Computed values

[r2SCAN] triberyllium diphosphide (Be3P2) in I4_1/acd, No. 142: magnetic moment = 0.00 μB per atom
[r2SCAN] Fe4ZrLu in F-43m, No. 216: magnetic moment = 1.17 μB per atom
[r2SCAN] Au4In3Pb3 in P3m1: magnetic moment = 0.00 μB per atom
[r2SCAN] CaSO4 in P6422: magnetic moment = 0.00 μB per atom